Relaxed structures from a DFT study of Re on Au's site at the 1/2⟨110⟩ 60° dislocation in Au (Fm-3m)

They can include metastable forms and reference structures, such as a clean host or a free molecule. Learned potentials proposed many of the starting structures, and made any amorphous part.

The defect in the dipole's cell (Au629Re), relaxed in PBEsol with the first 423 atoms held:
630
Lattice="43.9403 0 -0.7218 1.2405 28.2963 0.7132 0 0 8.6613" pbc="T T T"
Au 20.598 1.246 -0.286
Au 22.343 3.484 -0.265
Au 42.462 10.467 -0.264
Au 44.093 12.923 -0.321
Au 29.203 5.614 -0.243
Au 34.266 5.583 -0.192
Au 24.117 5.735 -0.234
Au 30.933 7.942 -0.177
Au 25.957 8.037 -0.189
Au 40.888 8.031 -0.162
Au 37.557 10.347 -0.157
Au 39.202 12.779 -0.186
Au 41.219 1.049 -0.068
Au 39.33 5.637 -0.109
Au 35.922 7.942 -0.146
Au 32.637 10.303 -0.128
Au 27.719 10.375 -0.126
Au 42.842 3.41 -0.025
Au 24.541 12.894 -0.036
Au 21.354 15.452 0.074
Au 19.93 20.302 0.224
Au 3.418 10.666 0.269
Au 1.867 8.208 0.388
Au 1.799 15.387 0.369
Au 20.11 27.293 0.397
Au 0.494 5.775 0.713
Au 44.384 24.811 0.692
Au 2.457 1.239 0.805
Au 4.097 3.591 0.917
Au 7.662 1.351 1.085
Au 18.012 1.334 1.193
Au 12.848 1.4 1.218
Au 19.751 3.582 1.217
Au 31.735 5.588 1.218
Au 26.666 5.664 1.198
Au 21.545 5.822 1.233
Au 5.761 5.899 1.224
Au 43.357 8.107 1.224
Au 40.011 10.398 1.245
Au 41.647 12.837 1.196
Au 43.294 15.285 1.17
Au 9.334 3.659 1.262
Au 14.542 3.7 1.284
Au 36.798 5.597 1.295
Au 16.305 5.97 1.303
Au 33.429 7.931 1.283
Au 28.44 7.978 1.257
Au 38.409 7.977 1.301
Au 23.492 8.119 1.263
Au 18.646 8.322 1.307
Au 30.175 10.324 1.317
Au 35.1 10.313 1.308
Au 25.274 10.454 1.323
Au 43.805 1.14 1.448
Au 40.27 3.332 1.357
Au 41.872 5.698 1.374
Au 11.007 5.981 1.366
Au 9.122 8.33 1.445
Au 13.89 8.419 1.369
Au 20.42 10.669 1.357
Au 15.572 10.831 1.417
Au 22.11 13.006 1.426
Au 10.721 10.801 1.496
Au 12.356 13.234 1.533
Au 17.24 13.196 1.471
Au 18.917 15.545 1.533
Au 4.005 22.616 1.545
Au 2.067 27.171 1.468
Au 5.866 10.718 1.619
Au 7.485 13.149 1.627
Au 9.132 15.587 1.625
Au 14.023 15.634 1.564
Au 20.619 17.889 1.6
Au 10.79 18.008 1.618
Au 15.715 18.008 1.606
Au 7.477 20.34 1.625
Au 12.456 20.394 1.639
Au 9.081 22.722 1.625
Au 5.604 24.982 1.56
Au 7.237 27.334 1.633
Au 4.296 8.295 1.67
Au 4.246 15.476 1.737
Au 5.88 17.917 1.686
Au 2.531 20.204 1.712
Au 17.445 20.357 1.665
Au 14.144 22.739 1.703
Au 19.211 22.674 1.725
Au 10.732 25.063 1.705
Au 0.971 10.565 1.813
Au 2.598 13.026 1.765
Au 0.98 17.745 1.847
Au 20.953 24.951 1.775
Au 15.841 25.058 1.786
Au 12.407 27.382 1.825
Au 17.54 27.356 1.858
Au 43.414 27.073 2.108
Au 1.488 3.501 2.22
Au 3.093 5.848 2.314
Au 5.052 1.319 2.366
Au 20.598 1.246 2.601
Au 10.262 1.38 2.627
Au 22.343 3.484 2.622
Au 6.723 3.623 2.591
Au 29.203 5.614 2.644
Au 42.462 10.467 2.623
Au 44.093 12.923 2.566
Au 44.024 20.101 2.555
Au 15.429 1.388 2.66
Au 11.938 3.695 2.737
Au 17.148 3.66 2.698
Au 34.266 5.583 2.695
Au 24.117 5.735 2.653
Au 18.942 5.908 2.709
Au 30.933 7.942 2.711
Au 35.922 7.942 2.741
Au 25.957 8.037 2.698
Au 40.888 8.031 2.725
Au 21.054 8.219 2.725
Au 37.557 10.347 2.73
Au 39.202 12.779 2.701
Au 41.219 1.049 2.819
Au 39.33 5.637 2.779
Au 8.383 5.939 2.796
Au 13.651 5.997 2.784
Au 11.514 8.386 2.846
Au 16.263 8.397 2.781
Au 32.637 10.303 2.759
Au 27.719 10.375 2.761
Au 22.843 10.556 2.78
Au 17.998 10.77 2.828
Au 42.842 3.41 2.863
Au 13.146 10.839 2.897
Au 24.541 12.894 2.851
Au 19.678 13.114 2.891
Au 14.798 13.238 2.943
Au 1.439 22.538 2.922
Au 3.031 24.902 2.941
Au 6.713 8.3 2.967
Au 8.297 10.752 2.992
Au 9.92 13.196 3.019
Au 21.354 15.452 2.961
Au 11.576 15.624 3.033
Au 16.472 15.608 2.99
Au 18.173 17.963 3.049
Au 6.548 22.679 3.028
Au 4.653 27.264 2.984
Au 5.044 13.1 3.134
Au 6.69 15.538 3.118
Au 8.333 17.971 3.086
Au 13.252 18.023 3.052
Au 4.998 20.283 3.091
Au 19.93 20.302 3.111
Au 9.963 20.378 3.069
Au 14.952 20.387 3.098
Au 11.613 22.74 3.112
Au 8.168 25.039 3.072
Au 3.418 10.666 3.156
Au 3.428 17.845 3.199
Au 16.676 22.719 3.165
Au 18.393 25.019 3.232
Au 13.289 25.069 3.204
Au 9.827 27.364 3.191
Au 1.867 8.208 3.275
Au 1.799 15.387 3.256
Au 20.11 27.293 3.284
Au 14.975 27.384 3.3
Au 0.494 5.775 3.6
Au 44.384 24.811 3.579
Au 2.457 1.239 3.692
Au 4.097 3.591 3.804
Au 7.662 1.351 3.972
Au 18.012 1.334 4.08
Au 12.848 1.4 4.105
Au 19.751 3.582 4.104
Au 9.334 3.659 4.149
Au 31.735 5.588 4.105
Au 26.666 5.664 4.085
Au 21.545 5.822 4.12
Au 5.761 5.899 4.111
Au 28.44 7.978 4.144
Au 43.357 8.107 4.111
Au 40.011 10.398 4.132
Au 41.647 12.837 4.083
Au 43.294 15.285 4.057
Au 40.27 3.332 4.244
Au 14.542 3.7 4.171
Au 36.798 5.597 4.182
Au 16.305 5.97 4.191
Au 33.429 7.931 4.17
Au 38.409 7.977 4.188
Au 23.492 8.119 4.15
Au 18.646 8.322 4.194
Au 30.175 10.324 4.204
Au 35.1 10.313 4.195
Au 25.274 10.454 4.21
Au 20.42 10.669 4.245
Au 43.805 1.14 4.335
Au 41.872 5.698 4.261
Au 11.007 5.981 4.253
Au 9.122 8.33 4.332
Au 13.89 8.419 4.257
Au 15.572 10.831 4.304
Au 22.11 13.006 4.313
Au 10.721 10.801 4.383
Au 12.356 13.234 4.42
Au 17.24 13.196 4.358
Au 18.917 15.545 4.42
Au 4.005 22.616 4.433
Au 5.604 24.982 4.447
Au 2.067 27.171 4.355
Au 5.866 10.718 4.506
Au 7.485 13.149 4.514
Au 9.132 15.587 4.512
Au 14.023 15.634 4.451
Au 20.619 17.889 4.487
Au 10.79 18.008 4.505
Au 15.715 18.008 4.493
Au 7.477 20.34 4.512
Au 12.456 20.394 4.526
Au 9.081 22.722 4.512
Au 7.237 27.334 4.52
Au 4.296 8.295 4.557
Au 4.246 15.476 4.624
Au 5.88 17.917 4.573
Au 2.531 20.204 4.599
Au 17.445 20.357 4.552
Au 14.144 22.739 4.59
Au 19.211 22.674 4.612
Au 10.732 25.063 4.592
Au 0.971 10.565 4.7
Au 2.598 13.026 4.652
Au 0.98 17.745 4.734
Au 20.953 24.951 4.662
Au 15.841 25.058 4.673
Au 12.407 27.382 4.712
Au 17.54 27.356 4.746
Au 43.414 27.073 4.996
Au 1.488 3.501 5.107
Au 3.093 5.848 5.201
Au 5.052 1.319 5.253
Au 44.024 20.101 5.442
Au 20.598 1.246 5.488
Au 10.262 1.38 5.514
Au 15.429 1.388 5.547
Au 22.343 3.484 5.51
Au 6.723 3.623 5.478
Au 29.203 5.614 5.531
Au 24.117 5.735 5.54
Au 42.462 10.467 5.51
Au 44.093 12.923 5.453
Au 11.938 3.695 5.624
Au 17.148 3.66 5.586
Au 34.266 5.583 5.582
Au 18.942 5.908 5.596
Au 30.933 7.942 5.598
Au 35.922 7.942 5.628
Au 25.957 8.037 5.586
Au 40.888 8.031 5.612
Au 21.054 8.219 5.612
Au 32.637 10.303 5.647
Au 37.557 10.347 5.617
Au 27.719 10.375 5.648
Au 39.202 12.779 5.588
Au 41.219 1.049 5.706
Au 39.33 5.637 5.666
Au 8.383 5.94 5.683
Au 13.651 5.997 5.671
Au 11.514 8.386 5.733
Au 16.263 8.397 5.668
Au 22.843 10.556 5.667
Au 17.998 10.77 5.715
Au 24.541 12.894 5.738
Au 42.842 3.41 5.75
Au 13.145 10.839 5.784
Au 19.678 13.114 5.778
Au 14.798 13.238 5.83
Au 21.354 15.452 5.848
Au 1.439 22.538 5.809
Au 3.031 24.902 5.828
Au 6.713 8.3 5.855
Au 8.297 10.752 5.879
Au 9.92 13.196 5.906
Au 11.576 15.624 5.92
Au 16.472 15.608 5.877
Au 13.252 18.023 5.939
Au 18.173 17.963 5.936
Au 6.548 22.679 5.916
Au 4.653 27.264 5.871
Au 3.418 10.666 6.043
Au 5.044 13.1 6.021
Au 6.69 15.538 6.005
Au 8.333 17.971 5.973
Au 4.998 20.283 5.978
Au 19.93 20.302 5.998
Au 9.963 20.378 5.956
Au 14.952 20.387 5.985
Au 11.613 22.74 5.999
Au 8.168 25.039 5.959
Au 1.799 15.387 6.143
Au 3.428 17.845 6.086
Au 16.676 22.719 6.052
Au 18.393 25.019 6.119
Au 13.289 25.069 6.091
Au 9.827 27.364 6.078
Au 1.867 8.208 6.162
Au 20.11 27.293 6.171
Au 14.975 27.384 6.187
Au 0.494 5.775 6.487
Au 44.384 24.811 6.466
Au 2.457 1.239 6.579
Au 4.097 3.591 6.692
Au 7.662 1.351 6.859
Au 43.294 15.285 6.944
Au 18.012 1.334 6.968
Au 12.848 1.4 6.992
Au 19.751 3.582 6.991
Au 9.334 3.659 7.037
Au 31.735 5.588 6.992
Au 26.666 5.664 6.973
Au 21.545 5.822 7.007
Au 5.761 5.899 6.998
Au 28.44 7.978 7.031
Au 23.492 8.119 7.038
Au 43.357 8.107 6.999
Au 40.011 10.398 7.019
Au 41.647 12.837 6.971
Au 40.27 3.332 7.131
Au 14.542 3.7 7.058
Au 36.798 5.597 7.069
Au 41.872 5.698 7.149
Au 11.007 5.981 7.14
Au 16.305 5.97 7.078
Au 33.429 7.931 7.057
Au 38.409 7.977 7.075
Au 18.646 8.322 7.081
Au 13.89 8.419 7.144
Au 30.175 10.324 7.091
Au 35.1 10.313 7.083
Au 25.274 10.454 7.098
Au 20.42 10.669 7.131
Au 43.805 1.14 7.223
Au 9.122 8.33 7.219
Au 15.572 10.831 7.191
Au 22.11 13.006 7.2
Au 17.24 13.196 7.245
Au 2.067 27.171 7.242
Au 10.721 10.801 7.27
Au 12.356 13.234 7.307
Au 18.917 15.545 7.307
Au 14.023 15.634 7.338
Au 4.005 22.616 7.32
Au 5.604 24.982 7.334
Au 4.296 8.295 7.444
Au 5.866 10.718 7.393
Au 7.485 13.149 7.402
Au 9.132 15.587 7.399
Au 20.619 17.889 7.374
Au 10.79 18.008 7.392
Au 15.715 18.008 7.38
Au 7.477 20.34 7.399
Au 12.456 20.394 7.413
Au 17.445 20.357 7.439
Au 9.081 22.722 7.399
Au 7.237 27.334 7.407
Au 2.598 13.026 7.539
Au 4.246 15.476 7.511
Au 5.88 17.917 7.461
Au 2.531 20.204 7.486
Au 14.144 22.739 7.477
Au 19.211 22.674 7.499
Au 20.953 24.951 7.549
Au 10.732 25.063 7.479
Au 0.971 10.565 7.586
Au 0.98 17.745 7.621
Au 15.841 25.058 7.56
Au 12.407 27.382 7.599
Au 17.54 27.356 7.633
Au 43.414 27.073 7.883
Au 1.488 3.502 7.994
Au 5.052 1.319 8.14
Au 3.093 5.848 8.088
Au 44.024 20.101 8.33
Au 10.262 1.38 8.401
Au 15.429 1.388 8.434
Au 6.723 3.623 8.365
Au 11.938 3.695 8.511
Au 17.148 3.66 8.472
Au 18.942 5.908 8.483
Au 21.054 8.219 8.499
Au 8.383 5.939 8.569
Au 13.651 5.997 8.558
Au 11.514 8.386 8.62
Au 16.263 8.397 8.555
Au 22.843 10.556 8.554
Au 17.998 10.77 8.602
Au 6.713 8.3 8.741
Au 13.146 10.839 8.671
Au 19.678 13.114 8.665
Au 14.798 13.238 8.717
Au 1.439 22.538 8.695
Au 3.031 24.902 8.715
Au 8.297 10.752 8.766
Au 9.92 13.196 8.793
Au 11.576 15.624 8.807
Au 16.472 15.608 8.764
Au 13.252 18.023 8.826
Au 18.173 17.963 8.823
Au 9.963 20.378 8.843
Au 6.548 22.679 8.802
Au 8.168 25.039 8.846
Au 4.653 27.264 8.757
Au 5.044 13.1 8.908
Au 6.69 15.538 8.892
Au 8.333 17.971 8.86
Au 4.998 20.283 8.865
Au 14.952 20.387 8.872
Au 11.613 22.74 8.886
Au 16.676 22.719 8.939
Au 3.428 17.845 8.973
Au 18.393 25.019 9.006
Au 13.289 25.069 8.977
Au 9.827 27.364 8.965
Au 14.975 27.384 9.074
Au 25.761 1.041 -0.36
Au 30.895 0.95 -0.378
Au 36.047 0.954 -0.275
Au 27.479 3.313 -0.308
Au 32.585 3.258 -0.282
Au 37.709 3.281 -0.155
Au 40.847 15.216 -0.199
Au 42.47 17.647 -0.216
Au 29.425 12.728 -0.066
Au 34.315 12.704 -0.105
Au 35.97 15.122 -0.087
Au 37.591 17.567 -0.056
Au 31.098 15.101 -0.016
Au 26.219 15.229 0.034
Au 32.733 17.52 0.035
Au 39.172 20.025 -0.021
Au 27.898 17.564 0.097
Au 23.049 17.791 0.143
Au 29.598 19.921 0.145
Au 34.347 19.953 0.093
Re 32.27 22.348 0.146
Au 37.457 22.374 0.129
Au 24.828 20.127 0.199
Au 26.988 22.422 0.211
Au 33.902 24.613 0.194
Au 28.71 24.678 0.226
Au 21.764 22.61 0.271
Au 39.141 24.688 0.313
Au 23.537 24.854 0.3
Au 30.44 26.943 0.263
Au 35.6 26.929 0.293
Au 25.278 27.087 0.323
Au 40.818 26.992 0.543
Au 42.775 22.465 0.586
Au 33.47 0.945 1.094
Au 28.333 0.974 1.066
Au 23.184 1.137 1.118
Au 30.031 3.276 1.136
Au 35.144 3.259 1.214
Au 24.919 3.386 1.15
Au 38.639 0.982 1.28
Au 36.76 12.732 1.305
Au 38.406 15.17 1.306
Au 40.021 17.603 1.321
Au 41.591 20.023 1.28
Au 31.871 12.699 1.363
Au 26.978 12.793 1.391
Au 33.533 15.107 1.395
Au 35.164 17.527 1.433
Au 28.656 15.136 1.454
Au 23.785 15.338 1.499
Au 30.322 17.508 1.516
Au 36.755 19.983 1.489
Au 25.47 17.671 1.566
Au 27.228 20.009 1.619
Au 31.989 19.983 1.552
Au 34.787 22.339 1.563
Au 29.706 22.356 1.584
Au 31.367 24.621 1.611
Au 22.395 20.23 1.662
Au 40.099 22.415 1.677
Au 24.35 22.52 1.691
Au 26.135 24.747 1.707
Au 36.533 24.656 1.652
Au 33.03 26.938 1.708
Au 27.863 27 1.734
Au 38.213 26.967 1.825
Au 22.691 27.196 1.807
Au 41.77 24.721 1.987
Au 25.764 1.04 2.529
Au 30.896 0.951 2.507
Au 36.054 0.961 2.612
Au 27.479 3.318 2.576
Au 32.586 3.258 2.604
Au 37.709 3.28 2.732
Au 40.847 15.216 2.688
Au 42.469 17.648 2.671
Au 29.424 12.726 2.822
Au 34.316 12.704 2.781
Au 35.97 15.126 2.799
Au 37.588 17.568 2.832
Au 31.098 15.098 2.872
Au 26.219 15.228 2.92
Au 32.734 17.515 2.919
Au 39.168 20.026 2.865
Au 27.894 17.566 2.984
Au 23.049 17.791 3.031
Au 29.612 19.931 3.031
Au 34.374 19.923 2.992
Au 32.253 22.358 3.01
Au 37.45 22.374 3.005
Au 24.83 20.127 3.089
Au 26.994 22.431 3.087
Au 28.754 24.667 3.102
Au 33.968 24.663 3.098
Au 30.454 26.937 3.144
Au 21.766 22.611 3.16
Au 39.146 24.689 3.199
Au 23.54 24.855 3.188
Au 35.629 26.954 3.18
Au 25.281 27.087 3.211
Au 40.822 26.994 3.43
Au 42.773 22.466 3.474
Au 28.331 0.978 3.951
Au 33.473 0.95 3.983
Au 23.184 1.138 4.004
Au 30.032 3.272 4.024
Au 24.92 3.387 4.037
Au 35.146 3.262 4.102
Au 38.642 0.984 4.169
Au 31.872 12.696 4.249
Au 36.759 12.732 4.192
Au 38.406 15.169 4.192
Au 40.02 17.603 4.207
Au 41.59 20.024 4.165
Au 26.979 12.796 4.279
Au 28.658 15.142 4.341
Au 33.533 15.098 4.285
Au 35.16 17.516 4.326
Au 23.786 15.341 4.385
Au 30.322 17.507 4.399
Au 36.768 19.985 4.384
Au 25.473 17.674 4.454
Au 31.983 19.941 4.453
Au 27.236 20.022 4.503
Au 22.393 20.23 4.548
Au 34.857 22.342 4.461
Au 29.605 22.36 4.498
Au 31.35 24.639 4.524
Au 36.556 24.664 4.543
Au 40.088 22.414 4.562
Au 24.36 22.525 4.577
Au 26.146 24.749 4.592
Au 33.029 26.948 4.594
Au 27.873 26.995 4.618
Au 38.221 26.971 4.713
Au 22.691 27.196 4.693
Au 41.77 24.719 4.876
Au 30.897 0.948 5.398
Au 25.762 1.042 5.414
Au 36.055 0.962 5.5
Au 27.479 3.317 5.466
Au 32.586 3.258 5.492
Au 37.71 3.281 5.62
Au 40.846 15.216 5.575
Au 42.469 17.648 5.557
Au 29.423 12.727 5.709
Au 34.316 12.701 5.671
Au 35.97 15.126 5.687
Au 37.59 17.567 5.719
Au 31.098 15.098 5.759
Au 26.219 15.227 5.808
Au 32.736 17.517 5.814
Au 39.171 20.025 5.756
Au 27.895 17.567 5.871
Au 23.049 17.79 5.917
Au 29.612 19.933 5.918
Au 34.372 19.928 5.857
Au 32.24 22.366 5.944
Au 37.446 22.373 5.914
Au 33.966 24.663 5.946
Au 24.831 20.128 5.971
Au 26.995 22.431 5.995
Au 21.768 22.61 6.045
Au 28.756 24.665 6.005
Au 30.454 26.936 6.041
Au 39.139 24.688 6.088
Au 23.539 24.855 6.075
Au 35.628 26.955 6.069
Au 25.279 27.088 6.096
Au 40.819 26.992 6.318
Au 42.773 22.466 6.359
Au 28.332 0.975 6.837
Au 33.47 0.945 6.872
Au 23.184 1.137 6.891
Au 30.032 3.274 6.91
Au 24.919 3.387 6.925
Au 35.145 3.258 6.99
Au 38.637 0.98 7.056
Au 31.871 12.698 7.136
Au 36.76 12.733 7.078
Au 38.406 15.17 7.081
Au 40.021 17.602 7.094
Au 41.592 20.022 7.053
Au 26.978 12.793 7.166
Au 28.656 15.138 7.228
Au 33.533 15.106 7.17
Au 35.164 17.524 7.218
Au 23.784 15.338 7.272
Au 30.323 17.511 7.283
Au 25.47 17.67 7.34
Au 36.755 19.985 7.276
Au 27.227 20.009 7.389
Au 31.983 19.986 7.356
Au 22.395 20.229 7.433
Au 34.779 22.349 7.362
Au 29.699 22.36 7.412
Au 40.098 22.414 7.449
Au 31.367 24.622 7.443
Au 36.528 24.656 7.434
Au 24.349 22.52 7.465
Au 26.135 24.746 7.476
Au 33.032 26.936 7.482
Au 27.863 26.999 7.499
Au 38.208 26.965 7.603
Au 22.69 27.196 7.58
Au 41.768 24.72 7.761
